a vacant N site near the interface of Si3N4 on both polar faces of GaN (GaN(000-1)/a-Si3N4, N face, interface 2, 2.2 Å into a-Si3N4, site coordinated by 3 Si) was studied in DFT-r2SCAN (remark: one site in one model; a nearby site is lower; a lower state of another sort isn't counted; its rebonding leaves an atom further out short of a bond; not converged with the cell's size; the same calculation in HSE06 missed its lab check), where its disproportionation energy U_eff for 2 D^q → D^(q+1) + D^(q−1), q = +2 equals -0.42 eV.

An ordered monolayer of the aminosilane C10H16F9NSi (O-H* + R-SiMe2(NMe2) → O-SiMe2R* + HNMe2, R = 1H,1H,2H,2H-perfluorohexyl) on (0001) face of α-quartz (SiO2) carrying 9.7 geminal silanol groups per square nanometre (2-molecule cell, 1.95 molecules/nm²) was studied in optB88-vdW on rev-vdW-DF2 geometries (remark: this kind of calculation missed its lab check; such changes were mostly too negative), where its ΔWF upon coating (vacuum-level offset, band bending not included) equals -0.05 eV.

Within DFT-r2SCAN, an O atom (bonded to 1 In and 2 Ga; 3.02 Å from the defect) at an O vacancy holding one H (charge -1; as H on metal; the missing O was bonded to 3 Ga; nearest metals Ga at 2.0 Å, Ga at 2.0 Å, Ga at 2.6 Å, In at 3.2 Å and Ga at 3.3 Å) in a-In-Ga-O (cation ratio In:Ga = 1:2) (remark: such values missed their lab check; a learned potential made the glass; metals trap two of the electrons, and in HSE06 such forms are almost never as stable as charge +1) is found to have an oxygen-17 quadrupolar coupling C_Q of 5.62 MHz and an electric field gradient asymmetry parameter of 0.46.

Within optB88-vdW//rev-vdW-DF2, the reaction AlI3* → AlI2* + I* on Al/Sc-terminated Al3Sc(111) precovered with 2.5 (MeCp) per nm² (2.03 nm² cell) (remark: the same calculation in rev-vdW-DF2 missed its lab check on clean surfaces' barriers; the surface itself rearranges; may include a further rebuilding of the surface) is found to have a transition-state level on the energy profile, with the gas-phase reactant as zero of -1.59 eV.

Within DFT-r2SCAN, an O atom (bonded to 2 Ga and 1 Zn; 2.62 Å from the defect) at interstitial H (charge -1; as a hydroxyl; nearest metals Zn at 2.2 Å, Zn at 2.5 Å, Ga at 2.7 Å, Ga at 2.8 Å and Ga at 3.0 Å) in a-Ga-Zn-O (cation ratio Ga:Zn = 1:1) (remark: such values missed their lab check; a learned potential made the glass; metals trap two of the electrons) is found to have an oxygen-17 quadrupolar coupling C_Q of 4.87 MHz and an electric field gradient asymmetry parameter of 0.09.

Within r²SCAN+rVV10, a single Cl adatom on monolayer 1T-SnS2 is found to have an adatom–S bond length (shortest) at the lowest-barrier diffusion transition state of 2.79 Å, a height above the topmost atom of the clean surface at the saddle point of the lowest-barrier hop of 2.03 Å, a QTAIM (Bader) charge at the saddle point of the lowest-barrier hop of -0.25 e and a magnitude of the Hirshfeld atomic spin population N↑ − N↓ of the adatom at the easiest hop's saddle point of 0.60 μ_B.

Within optB88-vdW//rev-vdW-DF2, Mo(CH2CHCH2)Cp(CO)2 adsorbed on Mo(110) precovered with 4.6 O per nm² (1.75 nm² cell) (remark: the same calculation in rev-vdW-DF2 missed its lab check on clean surfaces; it may split as it lands) is found to have an adsorption energy relative to that on the clean surface (positive = destabilized) of 0.40 eV.

Within DFT-r2SCAN, W solute at the CSL-matched Cu(111)‖Ru(0001) interface (on the Cu site 3.2 Å from the interface, 1 solute atom per 0.72 nm², 13:12 surface cell match, 16.1° rotation, Ru strained by -2.7% and -2.7%) (remark: not checked against measurements; an idealized interface, with no sites tried inside the Ru) is found to have a ΔE_seg (bulk Cu substitutional reference, negative = exothermic segregation) of -0.32 eV.

A freestanding 1.3-nm-thick (0001)-oriented thin film of tantalum(III) nitride (space group P-6m2) (9 atomic layers, Ta-terminated on both sides, ordered O adlayer of 6.7 atoms/nm² on the top surface, T = 300 K, transport along [11-20]) was studied in PBEsol + non-self-consistent spin-orbit coupling on rescaled r²SCAN geometries (remark: not checked against measurements; a slightly lower magnetic state may exist), where its conductance per unit width in the ballistic limit (Fermi energy shifted by -0.2 eV) equals 8.84 G₀/nm, its conductance per unit width in the ballistic limit (Fermi energy shifted by -0.1 eV) equals 8.09 G₀/nm, its conductance per unit width in the ballistic limit (Fermi energy shifted by +0.1 eV) equals 6.40 G₀/nm and its conductance per unit width in the ballistic limit (Fermi energy shifted by +0.2 eV) equals 5.25 G₀/nm.

Co adatom on graphene, biaxial tensile strain ε = 1.5%, single-adatom limit was studied in DFT-PBEsol (remark: the same calculation in r2SCAN+rVV10 missed its lab check on metal adatoms; functionals disagree on its spin), where its energy of adsorption from the free atom (negative for stable adsorption) equals -1.954 eV.

Within rev-vdW-DF2//r²SCAN+rVV10, the etch step (*N)2GeF2 + HF(g) + H2O(g) → (*N)GeF3···*NH + H2O(g) (HF adding across the Ge-N back bond, with H2O as the proton's relay; once the site has reacted with 1 HF; Ge in place of the reacting Si atom; the site also has a dative bond to *NH2) on NH2/NH-terminated β-Si3N4(0001) (6.0 NH2/nm², 6.0 NH/nm²) (simulation cell of 1.50 nm²) (remark: r2SCAN+rVV10 missed its lab check on barriers; a higher saddle may lie on the way) is found to have a barrier height ΔE‡ above the adsorbed pre-reaction complex of 0.98 eV.

Within rev-vdW-DF2, chlorine transfer to the surface (MoOCl4* → MoOCl3* + Cl*) on tetragonal MoSi2(112) with Si termination and an initial Cl adatom density of 6.5 nm⁻² (in-plane cell area 1.24 nm²) (remark: this method missed its lab check on clean surfaces' barriers; the saddle has no imaginary mode on a rigid slab; the surface itself rearranges; the layer rearranges into a higher form than its reference, and a lower one may exist; may include a further rebuilding of the surface; it binds differently on the clean surface) is found to have an ETS(covered) − ETS(clean), both relative to the gas phase of 2.24 eV.

Re on Ga's site in zinc-blende GaP (space group F-43m) (net spin 0 μB at charge 0 and 1 μB at charge -1) was studied in DD-r²SCAN (remark: such values missed their lab check), where its Eem for electron capture at q = 0 (vertical, if radiative) equals 0.37 eV, its vertical photoionization energy for electron emission from charge state -1 equals 0.71 eV, its vertical emission energy for radiative capture of a hole by the defect in charge state -1 equals 1.65 eV and its optical ionization energy (vertical) for hole detrapping from charge 0 equals 1.98 eV.

Within DD-PBE0 on HSE06 geometries, a Si–vacancy defect pair (Si_{Zr}–Va_{O}) in monoclinic zirconium oxide (space group P21/c) (charge +1, spin 1/2, on the O site with 3 Zr at a mean 2.09 Å, about C1 symmetry, nucleus: O with 3 Zr at 2.05 to 2.13 Å, 3.49 Å from the atom with the most spin) (remark: this charge is never the stable one) is found to have a ¹⁷O isotropic hyperfine coupling constant of -9.07 MHz, an axial component of the ¹⁷O hyperfine tensor, (A∥ − A_iso)/2 of -3.53 MHz, an eQV_zz/h at the ¹⁷O nucleus of 0.75 MHz and a ∫(ρ↑ − ρ↓) dV over the atom's Voronoi cell of 0.051 electrons.

A freestanding 2.45-nm-thick (0001)-oriented thin film of tantalum heminitride (space group P-3m1) (15 atomic layers, Ta termination top and bottom, bulk-truncated d12(Ta–N) = 1.26 Å) was studied in DFT-r2SCAN, where its density of states at the Fermi level equals 0.340 states/(eV atom).

Within RPBE//r²SCAN+rVV10, the reaction 1/2 Br2(g) → Br(surface) on initially bare Ir(100), after adsorbing 13.6 Br per nm² (1.18 nm² cell) (remark: r2SCAN+rVV10 missed its lab check; a rebuilt layer, which a real surface needn't reach) is found to have a mean reaction energy between zero coverage and this coverage of -0.63 eV and a mean differential reaction energy over the coverage step from 10.2 per nm² to this coverage of -0.08 eV.

Cd on Zr's site in Zr (space group P63/mmc) was studied in DFT-r2SCAN (remark: not checked against measurements), where its dissolution energy of Cd, referenced to bulk Cd equals -0.16 eV.

the surface reaction AlCl3* + CuCl* → AlCl4* + Cu* on an Al/Cu-terminated θ-CuAl2(101) slab was studied in rev-vdW-DF2 (remark: this method puts whole depositions too far uphill), where its surface reaction energy ΔE, each adsorbate in its own cell equals 0.39 eV.

Within HISS, an H-decorated V_Si near the HfSiO4/Si(001) interface (in the silicon, 3.1 Å away from interface 1 with HfSiO4, top (001) face) (remark: one site in one model; includes a wider rearrangement of the stack; the same calculation in HSE06 missed its lab check) is found to have a thermodynamic transition level ε(0/-1) relative to the Si valence band maximum of 1.04 eV.

The reaction HF(g) → F(surface) + 1/2 H2(g) on initially bare ZrN(100), after adsorbing 1.2 F per nm² (0.84 nm² cell) was studied in r²SCAN+rVV10 (remark: not checked against measurements), where its mean reaction energy between zero coverage and this coverage equals -2.45 eV.

the V(001)/P4mm-BaTiO3(001)/V(001) junction in short circuit (17 cation planes thick, ending in BaO, bcc V strained to fit the film, started as one domain, polarity named as it started, planes counted from the interface that the polarization points away from) was studied in r²SCAN+rVV10 (remark: not checked against measurements; the electrode is strained by up to 5.9%; the film split into two opposed domains, so its polarization and field are only means), where its out-of-plane polar off-centering of cations relative to anions in cation plane 7 equals 0.09 Å, its out-of-plane polar off-centering of cations relative to anions in cation plane 8 equals 0.07 Å, its out-of-plane polar off-centering of cations relative to anions in cation plane 9 equals 0.03 Å, its out-of-plane polar off-centering of cations relative to anions in cation plane 10 equals -0.01 Å, its out-of-plane polar off-centering of cations relative to anions in cation plane 11 equals -0.05 Å and its out-of-plane polar off-centering of cations relative to anions in cation plane 12 equals -0.10 Å.

A C atom (in C8H18N2W; bonded to 3 H and C; one of 6 alike) of the adsorbed product of the step O-H* + O-W(NtBu)2(NMe2)* → (O)2W(NtBu)2* + HNMe2 (earlier: W(NtBu)2(NMe2)2 binds at O-H and loses NMe2 as HNMe2) on amorphous InGaZnO4 surface at a coverage of 6.9 OH per nm² (adsorbed at an areal density of 0.86/nm²) was studied in r²SCAN ΔSCF on r²SCAN+rVV10 geometries (remark: not checked against measurements; one small patch, and a learned potential made the glass; the surface is metastable, as it has a lower form; the product may have lower forms), where its core-level C 1s binding-energy shift (relative to C bonded to 3 H and C in gaseous W(NtBu)2(NMe2)2) equals -0.19 eV, its initial-state part of the C 1s shift (relative to C bonded to 3 H and C in gaseous W(NtBu)2(NMe2)2) equals 0.43 eV and its final-state (screening) part of the C 1s shift (relative to C bonded to 3 H and C in gaseous W(NtBu)2(NMe2)2) equals -0.62 eV.

Within optB88-vdW//rev-vdW-DF2, cleavage of AlI3* into AlI2* + I* on an Al3Ta(110) slab terminated by Al and pre-covered by 8.6 CH3O per nm² (in-plane cell area 1.4 nm²) (remark: the same calculation in rev-vdW-DF2 missed its lab check on clean surfaces' barriers; the layer has a lower arrangement that the search missed; the surface itself rearranges; only an estimate, as no saddle converged; it binds differently on the clean surface) is found to have an ETS(covered) − ETS(clean), both relative to the gas phase of 2.17 eV.

Within HSE06-D3//r²SCAN+rVV10, H2 adsorbed on H-terminated 4H-SiC(0001), with one H on each top Si atom (adsorbed without dissociation, 1.02/nm²) (remark: not checked against measurements) is found to have an adsorption energy (negative if bound) of -0.05 eV.